Within ωB97M-V//ωB97X-D3(BJ), the protolytic elimination of HF from SiF₄ + HI to form SiF₃I in the gas phase is found to have an Eckart κ(T) for the highest transition state at T = 100 °C of 1.2, an Eckart κ(T) for the highest transition state at T = 200 °C of 1.1, an Eckart κ(T) for the highest transition state at T = 300 °C of 1.1 and an Eckart κ(T) for the highest transition state at T = 400 °C of 1.
A surface Rh atom (bonded to 9 Rh, and to C and S of the adsorbate; 0.2 Å above the adsorbate-free surface's top heavy atom) beside reacted thiophene (rearranged) on pristine rhodium (111) substrate (surface coverage 1.01 nm⁻²) was studied in r²SCAN ΔSCF on r²SCAN+rVV10 geometries (remark: its lab check passed, but had no case like this; other products may be lower), where its Rh 3d5/2 BE (vs. E_F, one-point calibration to experiment) equals 307.43 eV, its Rh 3d5/2 core-level shift with respect to the substrate line equals 0.21 eV, its initial-state component of the Rh 3d5/2 binding energy shift with respect to the substrate line equals -0.07 eV and its core-hole screening contribution to the Rh 3d5/2 BE shift relative to the substrate signal equals 0.28 eV.
interstitial F at the L1_2 Al₃Sc Σ5 (310)[001] symmetric tilt grain boundary (1.89 at/nm² of solute) was studied in r²SCAN, where its minimum F-Al distance equals 1.88 Å, its minimum F-Sc distance equals 2.14 Å and its dilation normal to the GB plane relative to the clean GB equals 0.09 Å.
Cu(111) with one top-layer Cu atom replaced by Mo was studied in rev-vdW-DF2 (remark: magnetic, but relaxed without spin), where its vertical offset of Mo above the highest atoms of the clean substrate equals 0.02 Å, its distance of Mo from the ideal lattice position equals 0.02 Å, its minimum Mo–Cu interatomic distance equals 2.57 Å, its AIM atomic charge q_Mo equals 0.44 e and its largest atomic displacement in the host lattice equals 0.05 Å.
tetragonal SrPd₂Si₂ (space group No. 139) (r2SCAN-optimized geometry) was studied in r²SCAN + Boltzmann transport with a constant mean free path (remark: this method missed its lab check; a component's sign depends on the scattering that is assumed; the bands' parts of the mean Hall coefficient nearly cancel, so unequal scattering could change even its sign), where its low-field ordinary Hall constant at 295 K for a field applied along the a direction (positive if hole-like) equals 0.263 ×10⁻¹⁰ m³/C, its normal Hall coefficient at 295 K in a weak magnetic field parallel to c (negative for n-type conduction) equals 0.625 ×10⁻¹⁰ m³/C and its ordinary Hall effect (OHE) coefficient averaged over orientations at 295 K (weak field, negative for electrons) equals 0.383 ×10⁻¹⁰ m³/C.
the gas-phase reaction AlCl2(OH) → AlCl2 + OH was studied in a collision-limit estimate on CCSD(T)//PBE0-D3(BJ) (remark: not checked against measurements), where its common logarithm of an upper bound on the high-pressure-limit rate constant in s⁻¹ at 200 °C equals -40.9, its common logarithm of an upper bound on the high-pressure-limit rate constant in s⁻¹ at 300 °C equals -30.7 and its common logarithm of an upper bound on the high-pressure-limit rate constant in s⁻¹ at 400 °C equals -23.5.
the gas-phase DEA reaction TaCl₃I + e⁻ → TaCl₂I + Cl⁻ was studied in B2GP-PLYP-D3(BJ)//ωB97X-D3(BJ) (remark: not checked against measurements; a ground state's spin is unsure), where its thermochemical threshold at 0 K equals 1.02 eV.
The reaction [C4H8O]* + Ru(PhEt)(Et-chd) → [C4H8O]Ru(PhEt)* + Et-chd (Ru(PhEt)(Et-chd) = (1-ethyl-1,4-cyclohexadiene)(ethylbenzene)ruthenium) at a full inhibitor layer of butanal (bound by butanal → C4H8O*; 0.9 per nm²) on amorphous Si₃N₄ with 4.3 NH₂ and 4.3 NH per 100 Å² of surface (in-plane cell area 1.16 nm²) was studied in rev-vdW-DF2//r²SCAN+rVV10 (remark: not checked against measurements; a spectator ligand has slipped on or left its metal; from a constrained structure, not a true saddle; its edge-sharing tetrahedra may be unusually reactive; one patch of a glass that a learned potential made; the constraint may raise the top; the slab has a lower form), where its E_TS relative to the separated reactants equals 2.73 eV and its activation energy from the adsorbed state equals 3.66 eV.
a substitutional nitrogen impurity (N_O) in amorphous In-Ga-Zn-O of composition In:Ga:Zn = 1:3:2 (O site originally coordinated by two Ga (1.86, 1.89 Å) and one In (2.19 Å), Fermi level at the CBM, referenced to ½N₂ and ½O₂) was studied in DD-PBE0 (remark: a learned potential made the glass; not checked against measurements, and a related check on crystals missed; a single hole may be bound too weakly; one site in one model), where its defect formation energy E^f[X^q] for q = 0 equals 5.15 eV.
[La(H₂O)₉]³⁺(aq) + SO₄²⁻(aq) ⇌ [La(SO₄)(H₂O)₇]⁺(aq) + 2 H₂O (ligand, in any protonation state: sulfate) was studied in LC-ωPBE-D3(BJ)/SMD//B3LYP-D4 with no outer waters (remark: the same calculation in ωB97M-V/SMD missed its lab check; the method's mean absolute error on like measurements is 8.8 log units), where its lg K for complex formation at 25 °C equals 10.9.
Within detailed balance with unit sticking on optB88-vdW//rev-vdW-DF2, CH3OH adsorbed on Pt(111) (remark: the same calculation in rev-vdW-DF2 missed its lab check on binding energies) is found to have a log10(k_des/s⁻¹) at 200 °C of 10.1, a log10(k_des/s⁻¹) at 300 °C of 11.1 and a log10(k_des/s⁻¹) at 400 °C of 11.7.
Within PBE0-D3(BJ)//ωB97X-D3(BJ), the gas-phase dissociative electron attachment e⁻ + ZnH(NMe2) → ZnH⁻ + NMe2 (remark: not checked against measurements) is found to have a thermochemical threshold at 0 K of 2.03 eV.
Within r²SCAN+rVV10, NH₃/TiO₂-terminated tetragonal SrTiO₃(001) (clean) (molecular adsorption, coverage 0.83 nm⁻²) (remark: the real surface's reconstruction is left out) is found to have an adsorption energy E_ads (negative = exothermic) of -1.23 eV.
Within transition-state theory on r²SCAN+rVV10, the reaction O-H* + Mo(cht)(CO)3 → O-Mo(CO)3(cht·H)* (Mo(cht)(CO)3 = tricarbonyl(cycloheptatriene)molybdenum) at a full inhibitor layer of (dimethylamino)trimethylsilane (bound by SiMe3(NMe2) + H* → SiC3H9* + C2H7N; 2.8 per nm²), less one molecule per cell, on amorphous SiO2 with 4.1 OH per nm² (1.45 nm² cell, gas at 10 Pa) (remark: not checked against measurements; from a constrained structure, not a true saddle; one patch of a glass that a learned potential made; the product can fall back, so it assumes a further step that takes 1 s; the slab has a lower form; with estimated vibrations) is found to have a log10 of the site-normalized net reaction rate in s⁻¹ at 150 °C, with competing channels neglected of -12.1, a log10 of the site-normalized net reaction rate in s⁻¹ at 250 °C, with competing channels neglected of -12.5 and a log10 of the site-normalized net reaction rate in s⁻¹ at 350 °C, with competing channels neglected of -12.7.
the surface step MoF₆* + B* → MoF₅* + BF* on an Mo(110) slab carrying 23.2 preadsorbed B atoms per nm² (slab cell with a surface area of 1.12 nm²) was studied in rev-vdW-DF2 (remark: this method missed its lab check on clean surfaces' barriers; only an estimate, as no saddle converged; the top lies below the separated reactants or products), where its activation energy E_a (reference: reactants adsorbed separately) equals -0.14 eV.
the reaction Ni(dmap)2(g) + 2 SiH2I2(g) → NiSi2(s) + 2 CH3N(CH3)CH2C(CH3)O(g) + H2(g) + 4 HI(g) (dmap: 1-dimethylamino-2-propoxide) was studied in optB88-vdW//rev-vdW-DF2 (remark: this method missed its lab check, putting depositions too far uphill), where its E_elec(products) − E_elec(reactants) equals 2.74 eV, its Gibbs free energy change at 200 °C for gaseous reactants and products each at 1 bar equals -0.73 eV, its Gibbs free energy change at 300 °C for gaseous reactants and products each at 1 bar equals -1.35 eV and its Gibbs free energy change at 400 °C for gaseous reactants and products each at 1 bar equals -1.97 eV.
Within r²SCAN+rVV10, tricarbonyl(trimethylenemethane)ruthenium adsorbed on AlN(0001) with every outermost Al atom capped, 75% by NH₂ and 25% by NH₃ (in-plane cell area 1.00 nm²) (remark: not checked against measurements; the polar slab has an unscreened field) is found to have a molecular ΔE_ads (negative for binding) of -0.53 eV.
The ligand transfer F* + AlCl(CH3)2 → Cl* + AlF(CH3)2, which hands Cl to a top Ca atom (originally bonded to 7 F) on CaF₂(111) slab (1.52 nm² slab cell) was studied in RPBE//r²SCAN+rVV10 (remark: not checked against measurements), where its initial-state adsorption energy E_ads (negative values indicate binding) equals -0.60 eV, its energy of reaction between the separated reactants and the separated products equals -0.20 eV, its energy of the adsorbed products relative to the separated reactants, before desorption equals -1.01 eV and its desorption energy of the volatile product equals 0.81 eV.
The reaction Si-H* + Hf(NMe2)4 → Si-NMe2* + HfH(NMe2)3 (Hf(NMe2)4 = tetrakis(dimethylamido)hafnium) on (0001)-oriented 4H-SiC whose topmost Si atoms each carry one chemisorbed H (lateral cell area 0.98 nm², under 10 Pa of gas) was studied in transition-state theory on HSE06-D3(BJ)//r²SCAN+rVV10 (remark: r2SCAN+rVV10 missed its lab check on sticking probabilities; on the hexagonally stacked one of this polytype's two terraces; with estimated vibrations), where its common logarithm of the forward reaction rate coefficient (per second, from the adsorbed state) at 250 °C equals -8.6.
Within r²SCAN-D4//ωB97X-D3(BJ), the gas-phase dissociative ionization e⁻ + GaCl(NEt2) → GaCl⁺ + NEt2 + 2 e⁻ (remark: not checked against measurements) is found to have a thermochemical threshold at 0 K of 10.67 eV.
the Si–N bond-breaking reaction between HCl and Si(OH)₃-NHSiH₃ (silicon nitride in the cluster approximation) under aqueous conditions (microsolvated by 3 additional H2O, c(preassociated etchant) = 1 mol/L, associative path) was studied in DLPNO-CCSD(T)/CBS//B3LYP-D4 plus ωB97M-V/SMD solvation (remark: this method missed its lab check; the change with temperature is unreliable; ωB97M-V's Si-N barriers are far below those from measured etch rates), where its log10 of the per-bond transition state theory rate in s⁻¹ at 80 °C with 1 M preformed etchant complex equals 5.7.
Within rev-vdW-DF2, solid Si4O4Cl8 (SMILES Cl[Si]1(Cl)O[Si](Cl)(Cl)O[Si](Cl)(Cl)O[Si](Cl)(Cl)O1) (P-1 molecular crystal with 1 formula unit in the primitive unit cell) is found to have a mean Si-Cl bond length of 2.030 Å, a mean Si-O bond length of 1.623 Å, a min. intermol. Cl-Si dist. of 3.91 Å, a minimum intermolecular Cl–Cl distance of 3.55 Å and a min. intermol. Cl-O dist. of 3.53 Å.
Within HSE06 on r²SCAN geometries, an O atom (bonded to 2 In and 1 Zn; to 2 In and 2 Zn without the defect; 2.99 Å from the defect) at an O vacancy (charge +2; the missing O was bonded to 1 In and 2 Ga; nearest metals In at 2.3 Å, Ga at 2.5 Å, Zn at 2.9 Å, Ga at 3.1 Å and Ga at 3.5 Å) in amorphous InGaZnO4 of low density (5.53 g/cm³) (remark: such values missed their lab check; a learned potential made the glass) is found to have a ¹⁷O quadrupolar coupling constant C_Q of -5.50 MHz.
Within r²SCAN ΔSCF, a Ga atom (neighbours O at 1.85, 1.88 and 1.93 Å; H at 1.64 Å; nearest metal Ga at 3.06 Å; 1.64 Å from the defect) at an O vacancy holding one H (charge +1; as H on metal; the missing O was bonded to 2 Ga and 1 Zn; nearest metals Ga at 1.9 Å, Ga at 2.0 Å, Ga at 3.2 Å, Ga at 3.3 Å and Zn at 3.5 Å) in amorphous Ga-Zn oxide (Ga:Zn = 5:1) (remark: not checked against measurements; a learned potential made the glass; without the cell's charged background, about 0.2 eV higher per unit of positive charge) is found to have a Ga 2p core-level shift (CLS) from the mean Ga binding energy in the pristine film of 0.05 eV.